Calculated properties

1. NiSnGe (space group Pnma, orthorhombic): r2SCAN meta-GGA states at the Fermi level per eV per atom of its element (Ni 3d) 0.42, states at the Fermi level per eV per atom of its element (Sn 5s) 0.080, states at the Fermi level per eV per atom of its element (Sn 5p) 0.22, states at the Fermi level per eV per atom of its element (Ge 4s) 0.11, states at the Fermi level per eV per atom of its element (Ge 4p) 0.23
2. Sc₃Pd₂Al (space group P4/mmm, tetragonal): r2SCAN meta-GGA reflectance (450 nm) 38 %, reflectance (550 nm) 49 %, reflectance (633 nm) 53 %, reflectance (650 nm) 54 %
3. CaPd₂Ga₃ (space group P6/mmm, hexagonal): r2SCAN meta-GGA states at the Fermi level per eV per atom of its element (Ca 3d) 0.47, states at the Fermi level per eV per atom of its element (Pd 4d) 0.28, states at the Fermi level per eV per atom of its element (Ga 4s) 0.054, states at the Fermi level per eV per atom of its element (Ga 4p) 0.49
4. Ba2RhBi6 (space group P-3m1): r2SCAN+rVV10 states at the Fermi level per eV per atom of its element (Ba 5d) 0.30, states at the Fermi level per eV per atom of its element (Rh 4d) 0.40, states at the Fermi level per eV per atom of its element (Bi 6s) 0.043, states at the Fermi level per eV per atom of its element (Bi 6p) 0.43
5. C₁₃H₁₄Cl₂N₂Pb (space group P2₁/m, monoclinic): r2SCAN+rVV10 shifted to the HSE06 gap refractive index at 589 nm (at 16° from a) 1.78, refractive index at 589 nm (along b) 1.89, refractive index at 589 nm (at 28° from c) 1.94
6. ScMgCuGa (space group F4̄3m, cubic): r2SCAN meta-GGA nearest neighbours (Mg–Cu) 2.80 Å, nearest neighbours (Mg–Ga) 2.80 Å, nearest neighbours (Sc–Cu) 2.80 Å
7. Rb₂TcI₂Cl₄ (space group I4/mmm, tetragonal): r2SCAN+rVV10 hole mass (in the ab plane) 2.3 m_e, hole mass (along c) 0.88 m_e
8. nitinol (TiNi) (space group Pnma, orthorhombic): r2SCAN meta-GGA resistivity times mean free path along worst axis 39.0 ×10⁻¹⁶ Ω m²
9. CaSn7 (space group Fm-3m): r2SCAN meta-GGA states at Fermi level with spin-orbit coupling 0.38 per eV per atom
10. CaLa2S4 (space group Pnma): r2SCAN+rVV10 electron mass (along b) 0.40 m_e, electron mass (along a) 0.71 m_e, electron mass (along c) 1.4 m_e
11. Cs2Ba2US6 (space group C2/m): r2SCAN+rVV10 calculated least direct gap with spin-orbit coupling 1.12 eV
12. NpNiSi₃ (space group I4mm, tetragonal): r2SCAN meta-GGA volume 15.8 Å³/atom
13. ThAl₂ (space group Fd3̄m, cubic): r2SCAN meta-GGA states at Fermi level with spin-orbit coupling 0.81 per eV per atom
14. RbKTeO₄ (space group Ama2, orthorhombic): r2SCAN meta-GGA distance to the next valence band 0.00 eV
15. CuMnInTe₃ (space group Cm, monoclinic): r2SCAN+rVV10 magnetic moment 0.00 μB/atom
16. Rh3Pt2Ga3 (space group Immm): r2SCAN meta-GGA states at the Fermi level per eV per atom of its element (Rh 4d) 0.93, states at the Fermi level per eV per atom of its element (Pt 5d) 0.70, states at the Fermi level per eV per atom of its element (Ga 4s) 0.038, states at the Fermi level per eV per atom of its element (Ga 4p) 0.14
17. CaPd₄As₃ (space group P4/mmm, tetragonal): r2SCAN meta-GGA field gradient Vzz (Ca) -0.60 ×10²¹ V/m², field gradient's asymmetry (Ca) 0.00, quadrupole coupling size (Ca) 0.595 MHz, highest NQR line (Ca) 0.128 MHz
18. SrMg₅Au₂ (space group Immm, orthorhombic): r2SCAN meta-GGA (remark: metallic, and in good metals electrons carry most of the heat) bulk over shear modulus 2.14, longitudinal sound speed 3.80 km/s, transverse sound speed 2.04 km/s, mean sound speed 2.28 km/s, Debye temperature 236 K, minimum lattice thermal conductivity 0.53 W/(m K)
19. Ag8TiSe6 (space group Pmn21): r2SCAN meta-GGA electron effective mass 0.28 m_e
20. Ca₃Ag₂Zn₄ (space group C2/m, monoclinic): r2SCAN meta-GGA electrons per atom (filled shells, Ag 4d) 9.9, band centre from the Fermi level (filled shells, Ag 4d) -5.10 eV, electrons per atom (filled shells, Zn 3d) 10, band centre from the Fermi level (filled shells, Zn 3d) -7.41 eV
21. ZnIn5Ga4 (space group C2/m): r2SCAN meta-GGA interband ε2 (3 eV) 4.9, interband ε2 (5 eV) 1.1
22. Ba₂Pt₆SiP (space group R3̄m, rhombohedral): r2SCAN meta-GGA absorption of a small sphere in water (400 to 700 nm) 16 μm²/μm³, absorption of a small sphere in water (700 to 1350 nm) 6.8 μm²/μm³
23. Ca₃Ga₂As₄ (space group C2/c, monoclinic): r2SCAN shifted to the HSE06 gap refractive index at 589 nm (at 40° from c) 3.58, refractive index at 589 nm (at 38° from a) 3.78, refractive index at 589 nm (along b) 3.84
24. Dy3NTe3 (space group P21/c): r2SCAN+rVV10 mean Bader charge (Dy) 1.83 e, mean Bader charge (N) -1.79 e, mean Bader charge (Te) -1.23 e
25. K₃AgPu₂Se₆ (space group C2/m, monoclinic): r2SCAN+rVV10 nearest neighbours (Pu–Se) 2.83 Å, nearest neighbours (Ag–Se) 2.91 Å, nearest neighbours (K–Se) 3.23 Å
26. ScNi3Ge2 (space group P63/mmc): r2SCAN meta-GGA electrons per atom (filled shells, Sc 3d) 1.9, band centre from the Fermi level (filled shells, Sc 3d) -2.29 eV, electrons per atom (filled shells, Ni 3d) 8.9, band centre from the Fermi level (filled shells, Ni 3d) -2.13 eV, electrons per atom (filled shells, Ge 4s) 1.5, band centre from the Fermi level (filled shells, Ge 4s) -9.56 eV
27. La₂Ni₃Zn (space group Fmmm, orthorhombic): r2SCAN meta-GGA colour CIELAB (L*) 82, colour CIELAB (a*) -1, colour CIELAB (b*) 1, colour CIELAB (C*) 2
28. Ta₄MnCo (space group I422, tetragonal): r2SCAN meta-GGA magnetisation 0.24 T, spin polarisation at Fermi level -22 %
29. C4H24B2MgN4 (space group P21212): HSE06 hybrid DFT calculated least direct gap 7.66 eV, calculated band gap with spin-orbit coupling 7.60 eV
30. Hf₂ON₂ (space group P1, triclinic): HSE06 hybrid DFT calculated least direct gap 3.31 eV, calculated band gap with spin-orbit coupling 3.15 eV, calculated least direct gap with spin-orbit coupling 3.31 eV
31. Ba₃Lu₂UO₉ (space group P3̄m1, trigonal): r2SCAN meta-GGA r2SCAN gap without the coupling 1.78 eV
32. MnNb4O12 (space group P1): r2SCAN+U shifted to the HSE06 gap refractive index at 589 nm (at 14° from c) 2.34, refractive index at 589 nm (along b) 2.36, refractive index at 589 nm (at 12° from a) 2.39